Simulation summary

Ti<sub>2</sub>Pd<sub>3</sub>Si<sub>2</sub> (No. 160) by GGA-PBEsol → density of states within about 0.4 eV of the Fermi level 0.456 states/eV per atom
HfTe2 (P-3m1), under -2% of biaxial strain in the (0001) plane by optB88-vdW → density of states within about 0.4 eV of the Fermi level 0.292 states/eV per atom
TaSiC<sub>2</sub> (No. 156) by GGA-PBE → density of states within about 0.4 eV of the Fermi level 0.256 states/eV per atom
Ti<sub>5</sub>RuAl<sub>10</sub> (No. 99) by GGA-PBEsol → density of states within about 0.4 eV of the Fermi level 0.534 states/eV per atom
Si6C5Ge (P1), neutral Ge-on-C antisite (site 2 of 5), 24-atom cell by PBE+D3(BJ) → density of states within about 0.4 eV of the Fermi level 0.078 states/eV per atom
WVSe2Te2 (P-6m2), Sb substituting for Se, 1 in 8 by rVV10 → density of states within about 0.4 eV of the Fermi level 0.435 states/eV per atom, spin polarisation near the Fermi level -12.58 %, net spin moment of the cell 3.547 μB, largest spin moment on one atom 0.867 μB
Pt<sub>4</sub>S<sub>3</sub>Se<sub>5</sub> (No. 156), neutral point defect Vac<sub>Se</sub> (site 2 of 5), 36 atoms/cell by PBE+D3(BJ) → density of states within about 0.4 eV of the Fermi level 0.250 states/eV per atom
Ta<sub>3</sub>TiC<sub>4</sub> (No. 221), point defect Zr<sub>Ti</sub>, substituted fraction x = 1/4 by GGA-PBE (remark: doubtful) → density of states within about 0.4 eV of the Fermi level 0.327 states/eV per atom
Si3GeSn2 (P3m1), neutral Sn vacancy (site 2 of 2), 24-atom cell by r2SCAN+SOC → density of states within about 0.4 eV of the Fermi level 0.255 states/eV per atom
Co3Pt2Ni2 (I4/mmm), Ag substituting for Pt, 25% Ag by r²SCAN → density of states within about 0.4 eV of the Fermi level 0.978 states/eV per atom, spin polarisation near the Fermi level -68.76 %, net spin moment of the cell 15.52 μB, largest spin moment on one atom 2.071 μB
Hf<sub>3</sub>MoC<sub>4</sub> (No. 166), neutral point defect Vac<sub>C</sub> (next to 6 Hf), 32 atoms/cell by GGA-PBE → density of states within about 0.4 eV of the Fermi level 0.246 states/eV per atom
D022 vanadium trialuminide, point defect Ta<sub>V</sub>, dopant: Ta, 20% by GGA-PBE → density of states within about 0.4 eV of the Fermi level 0.275 states/eV per atom
InGaAsSb (No. 160), point defect Cd<sub>Ga</sub>, substituted fraction x = 1/7 by DFT-LDA → density of states within about 0.4 eV of the Fermi level 0.138 states/eV per atom
SrGa<sub>2</sub>H<sub>2</sub> (No. 164), neutral point defect Vac<sub>Ga</sub>, 30 atoms/cell by GGA-PBE → density of states within about 0.4 eV of the Fermi level 0.166 states/eV per atom
Au<sub>4</sub>In<sub>7</sub>Sb (No. 38), neutral point defect Vac<sub>In</sub> (site 2 of 5), 24 atoms/cell by LAK → density of states within about 0.4 eV of the Fermi level 0.325 states/eV per atom
AlIr (R-3m) by r²SCAN → density of states within about 0.4 eV of the Fermi level 0.490 states/eV per atom
NbPt2Si3 (Pmc21), As substituting for Si (next to 1 Nb, 5 Pt and 2 Si), 1 in 12 by r2SCAN+D3(BJ)-ATM+SOC → density of states within about 0.4 eV of the Fermi level 0.270 states/eV per atom
CsRb (No. 123), neutral point defect Cs<sub>Rb</sub>, 32 atoms/cell by GGA-PBE → density of states within about 0.4 eV of the Fermi level 1.031 states/eV per atom
full-Heusler FeCo<sub>2</sub>Ge, point defect Mn<sub>Co</sub>, substituted fraction x = 1/16 by SCAN → density of states within about 0.4 eV of the Fermi level 0.256 states/eV per atom, spin polarisation near the Fermi level 38.49 %, net spin moment of the cell 45.98 μB, largest spin moment on one atom 3.054 μB
Pd<sub>3</sub>Bi<sub>2</sub>S<sub>2</sub> (No. 166), neutral point defect Bi<sub>Pd</sub>, 28 atoms/cell by GGA-PBE → density of states within about 0.4 eV of the Fermi level 0.445 states/eV per atom
Au<sub>4</sub>Ga<sub>7</sub>Al (No. 38), neutral point defect Vac<sub>Au</sub> (next to 2 Al and 6 Ga), 24 atoms/cell by AM05 → density of states within about 0.4 eV of the Fermi level 0.333 states/eV per atom
Sn<sub>2</sub>S<sub>3</sub>Te (No. 44) by GGA-PBEsol → density of states within about 0.4 eV of the Fermi level 0.171 states/eV per atom
ZrTiC2 (P4/mmm), neutral C vacancy (next to 2 Ti and 4 Zr), 32-atom cell by r²SCAN → density of states within about 0.4 eV of the Fermi level 0.197 states/eV per atom
Ga<sub>4</sub>Al<sub>2</sub>SbP<sub>2</sub>N<sub>3</sub> (No. 6) by GGA-PBEsol → density of states within about 0.4 eV of the Fermi level 0.158 states/eV per atom